tetragonal CoAu3 (#139) by EAM (force field) (remark: not the ground state) → C44 59.34 GPa, Poisson's ratio (Hill) 0.398, polycrystalline P-wave velocity 3.655 km s⁻¹, vt (polycrystal) 1.507 km s⁻¹, θD from elastic constants 203.7 K
rhombohedral Sc4Co2Cu (#166) by MACE-MPA-0 (machine-learned potential) → C44 43.57 GPa, Poisson's ratio (Hill) 0.355, polycrystalline P-wave velocity 4.902 km s⁻¹, vt (polycrystal) 2.322 km s⁻¹, θD from elastic constants 299.1 K